the reaction of AlCl3 with CH3CH2OH to form Al(CH3CH2O)Cl2 and HCl in the gas phase was studied in collision-limit rate theory on CCSD(T)//ωB97X-D3(BJ) (remark: the same calculation in ωB97M-V missed its lab check on rates; no saddle was found, and the real rate may be far lower; the pair may be trapped as a complex), where its decadic logarithm of an upper limit on the reaction rate constant in cm³ per molecule per second at 100 °C in the high-pressure limit equals -11.5, its decadic logarithm of an upper limit on the reaction rate constant in cm³ per molecule per second at 200 °C in the high-pressure limit equals -11.1, its decadic logarithm of an upper limit on the reaction rate constant in cm³ per molecule per second at 300 °C in the high-pressure limit equals -10.9 and its decadic logarithm of an upper limit on the reaction rate constant in cm³ per molecule per second at 400 °C in the high-pressure limit equals -10.8. a free-standing ZrO2 slab (parent phase: monoclinic P21/c, orientation: (001), cation layers: 6) ((2×1) surface supercell, unpassivated, 2 Sm_Zr + 1 V_O per 54 Å², dopants in the top cation layer) was studied in one-shot HSE06 on r²SCAN+rVV10 orbitals and geometries (remark: not checked against measurements), where its solution energy of samarium for host + bixbyite Sm2O3 → Sm-doped host + monoclinic ZrO2 equals -0.109 eV per Sm. H3PO4-induced Ti–N bond rupture in the oxidized titanium nitride surface model Ti(OH)3-NHTi(OH)3 under aqueous conditions (3 additional explicit water molecules, 1 M etchant, pathway in which the metal first binds the incoming group) was studied in ωB97M-V/SMD//B3LYP-D4 (remark: this method missed its lab check; rough, as its top isn't a saddle; the metal has fewer neighbors than in many solids, so may react far more easily than its film; the metal may hold too few waters; ωB97M-V's barriers on metals are below measured ones; forms with a further bridge, which can be much lower, were left out), where its ΔG‡(25 °C, largest rise from reactants or any earlier minimum) equals 48.1 kJ mol⁻¹ and its log10 k (Eyring, per bond, k in s⁻¹, 25 °C, 1 M etchant) equals 4.4. Within RPBE on rescaled r²SCAN geometries, Cl bound to the W vacancy in W2C (P-31m) (Cl in a W vacancy surrounded by 3 W and 5 C, C host atoms displaced from ideal sites, vacancy creation included, Cl supplied from Cl2 gas, removed W to pure W) (remark: not checked against measurements) is found to have a heat of solution without zero-point correction of 3.40 eV and a ZPE-corrected solution energy (ZPE from r2SCAN) of 3.45 eV. Nb7B4C4 (Immm) (r2SCAN-relaxed structure, a < b < c) was studied in HSE06 hybrid DFT, where its ⟨vF⟩ equals 6.86 ×10⁵ m/s. Within ωB97M-V//ωB97X-D3(BJ), the gas-phase dissociation CoCp(PF3)⁻ → CoCp + PF3⁻ (remark: not checked against measurements) is found to have an E_diss at 0 K of 3.15 eV. A carbon–aluminum defect pair (C_O–Al_Zr) in HfZrO4 (Pc) (polar orthorhombic phase, Hf and Zr in alternate (001) planes, charge 0, spin 1/2, on the O site with 1 Hf and 2 Zr at a mean 2.11 Å, about C1 symmetry, nucleus: Hf with 7 O at 2.03 to 2.84 Å and 1 C at 2.31 Å, 2.31 Å from the atom with the most spin) was studied in HSE06 hybrid DFT, where its spin-up minus spin-down electron count in the atom's Voronoi cell equals -0.001 electrons, its s-orbital spin population in the atom's PAW sphere equals -0.001 electrons and its d-orbital spin population in the atom's PAW sphere equals -0.003 electrons. Within r2SCAN meta-GGA, an In atom (bonded to 5 O; 3.44 Å from the defect) at an O vacancy with one H 3.5 Å away (charge -1; as H on metal; the missing O was bonded to 2 In and 1 Ga; the metals nearest to the vacant site are In at 1.7 Å, In at 1.8 Å, In at 2.1 Å, In at 3.0 Å and In at 3.6 Å) in In-Ga-Zn oxide (amorphous, 4:1:1 metal atomic ratio) (remark: not checked against measurements; a learned potential made the glass; it may ionize in a larger cell; metals trap two of the electrons, and in HSE06 such forms are almost never as stable as charge +1; without the cell's charged background, about 0.2 eV higher per unit of positive charge; with the core hole its sign may differ) is found to have an initial-state contribution to the In 1s binding energy shift from the average over In atoms in the defect-free film of -0.02 eV and an In 1s binding energy shift in the initial-state approximation, relative to the same atom without the defect of -0.15 eV. Within RPBE//rev-vdW-DF2, the surface reaction SiH3CH3* → SiH2CH3* + H* over IrSi(011), Si-terminated, axes b < a < c, with a preadsorbed F density of 5.1 per nm² (1.57 nm² of surface per periodic cell) (remark: it may split as it lands) is found to have an activation barrier relative to the adsorbed reactant of 0.22 eV. Within DFT (PBEsol), perovskite BaZrO3 with 1 Ba replaced by Mg in a supercell of 8 formula units (stress-free, space group Amm2, pseudocubic axes a ≤ b ≤ c) (remark: not checked against measurements; the cell is polar, so this may be a frozen ferroelectric's response; includes local shifts around the defects) is found to have an ionic contribution to the polarization based on formal charges of 17.6 μC/cm². A manganese–cadmium defect pair (Mn_Ga–Cd_Ga) in hexagonal GaN (charge +1, spin 1, about Cs symmetry, nucleus: Cd with 4 N at 2.15 to 2.28 Å, part of the defect, 3.24 Å from the atom with the most spin) was studied in PBEsol on HSE06 geometries, where its spin-up minus spin-down electron count in the atom's Voronoi cell equals 0.008 electrons. The etch step (*Si)2SiI2 + I(g) → (*Si)SiI3 + *Si• (I• breaking the Si-Si back bond; once the site has reacted with 1 HI) on Si(100)-(2×1):H with one H on each dimer atom (simulation cell with a 1.18 nm² cross-section parallel to the surface) was studied in HSE06-D3(BJ)//r²SCAN+rVV10 with a CCSD(T) cluster correction (remark: this method missed its lab check on barriers; a barrierless path may exist; a structure isn't fully relaxed; its electronic state is in doubt; semilocal DFT tends to lower or remove radicals' barriers; without the halogen atom's spin-orbit coupling), where its transition state energy with respect to the separated reactants equals -0.07 eV. Within optB88-vdW//rev-vdW-DF2, the reaction Al(CH3)2(Cp)* → Al(CH3)(Cp)* + CH3* on Al-terminated θ-CuAl2(001) (remark: the same calculation in rev-vdW-DF2 missed its lab check; an adsorbate's ring lies on the surface, and has nearly left its metal) is found to have an activation barrier relative to the adsorbed reactant of 0.07 eV. An yttrium–aluminum defect pair (Y_La–Al_La) in A-type La2O3 (charge +1, spin 1/2, about C1 symmetry, nucleus: La with 7 O at 2.34 to 2.84 Å, 4.62 Å from the atom with the most spin) was studied in PBEsol on HSE06 geometries (remark: a lower, rearranged state exists; the isotropic part lacks core polarization), where its isotropic hyperfine constant a_iso of ¹³⁹La equals 15.4 MHz and its axial component T of the ¹³⁹La A-tensor (A∥ = a_iso + 2T) equals 9.08 MHz. A vacancy–tin defect pair (V_In–Sn_Ga) in InGaZnO4 (P2/m) (cation-ordered structure, In site coordinated by 6 O, average distance 2.19 Å, total magnetic moment 1 μB for q = -1 and 0 μB for q = -2) was studied in DD-r²SCAN (remark: the same atoms are lower as another defect; such values missed their lab check), where its emission FWHM at 0 K for electron capture in charge state -1 equals 0.52 eV and its spectral width of the emission at T = 0 K (h⁺ capture, initial q = -2) equals 0.48 eV. A Cl atom (in Cl5Si2; bonded to Si; one of 4 alike) of the adsorbed product of the step O-H* + Si2Cl6 → O-Si(SiCl3)Cl2* + HCl (SiCl3 = trichlorosilyl) on In2O3(111) (bixbyite, hydroxylated, bridging OH: 3.4 nm⁻²) (adsorbate coverage of 0.56 per nm²) was studied in PBEsol ΔSCF on r²SCAN+rVV10 geometries (remark: not checked against measurements; the product may have lower forms), where its Cl 2p3/2 core-electron binding energy shift (ΔCEBE) relative to Cl bound to Si in an isolated Si2Cl6 molecule equals -2.39 eV. Within rev-vdW-DF2, an ordered monolayer of the alcohol C18H38O (R-OH → RO* + H*, R = octadecyl, H* on a surface anion) on bare (100) surface of MgO (molecules packed at 3.79 per nm², 1 to a cell) (remark: this kind of calculation missed its lab check; such tilts were far too large; protons moved, so the layer isn't quite the equation's product) is found to have a polar angle of the tail axis measured from the substrate normal of 48 deg. Within r²SCAN+rVV10 on r²SCAN geometries, cleavage on the (010) plane of Ga2O3 (C2/m) (β-gallia-type structure, axes b < c < a, β = 104°, a cut that shares one atomic plane's atoms between the two sides, with Ga and O outermost on both sides) (remark: not checked against measurements; a lower structure may be missing; may depend on the slab's thickness; the clean faces are a reconstruction, which may need heat to form) is found to have a relaxed cleavage energy (sum over both faces, 1×1 cell) of 3.63 J/m^2. Sn on Ga's site next to a vacancy of As in zinc-blende GaAs (F-43m) (charge +1, spin 1/2, about Cs symmetry, nucleus: Sn with 3 As at 2.71 to 2.73 Å, part of the defect, 3.32 Å from the atom with the most spin) was studied in HSE06 hybrid DFT (remark: this charge is never the stable one; the isotropic part lacks core polarization), where its Fermi contact term of the ¹¹⁹Sn hyperfine interaction equals -2593 MHz and its A_dip(¹¹⁹Sn) (A∥ = A_iso + 2A_dip) equals -48.5 MHz. Within TASK on r²SCAN+rVV10 geometries, a shorted capacitor of polar (Pca21) Hf0.5Zr0.5O2 (111) between Ru(0001) electrodes (6 cation planes thick, ordered alloy, hcp Ru strained to fit the film, abrupt single-domain model, polarization counted from cubic fluorite, with Mg in place of all the outermost cations and 1 O removed for each outermost cation at its top interface, polarized away from the top interface) (remark: not checked against measurements) is found to have a top-interface n-type SBH change from its stoichiometric value of 1.14 eV. A Zn atom (bonded to 4 O; 3.53 Å from the defect) at an O vacancy (charge 0; the missing O was bonded to 1 Ga and 2 Zn; nearest metals Ga at 1.5 Å, Zn at 1.6 Å, Zn at 1.7 Å, Zn at 3.5 Å and Zn at 3.6 Å) in a-GaZnO (Ga:Zn = 1:1) was studied in r2SCAN meta-GGA (remark: not checked against measurements; a learned potential made the glass; with the core hole its sign may differ), where its initial-state contribution to the Zn 1s binding energy shift from the average over Zn atoms in the defect-free film equals -0.02 eV and its Zn 1s binding energy shift in the initial-state approximation, relative to the same atom without the defect equals 0.07 eV. A C atom (bonded to H and 2 C; one of 5 alike) of intact adsorbed PhSH on uncovered (111) face of copper (adsorbate coverage of 1.14 per nm²) was studied in RPBE ΔSCF on r²SCAN+rVV10 geometries (remark: not checked against measurements), where its core-level C 1s binding-energy shift (relative to C bonded to H and 2 C in gaseous PhSH, a mean over 5 such atoms, after adding the adsorbate-free surface's work function) equals -1.05 eV. Within DD-RSH-CAM, Nb on Al's site in Ga3AlP4 (P-43m) (an ordered alloy) is found to have a ZPL energy for electron capture by the +1 charge state of 1.66 eV, a lattice relaxation energy for electron capture by the +1 charge state of 0.14 eV, an avg. phonon energy (e⁻ capture at q = +1) of 39 meV, a Huang–Rhys factor (lower bound) for electron capture in the +1 charge state of 3.6, a classical barrier for nonradiative electron capture in the +1 charge state of 4.15 eV and an emission peak energy for radiative electron capture in charge state +1 of 1.52 eV. The reaction GeH3C4H9(g) → GeH2C4H9* + H* (dissociative adsorption) at neighbouring atoms of two dimers in one row (bare Ge and bare Ge) on clean Ge(001)-2×1 (2.56 nm² cell) was studied in RPBE//r²SCAN+rVV10 (remark: not checked against measurements), where its E_ads before reaction (negative = bound) equals 0.30 eV.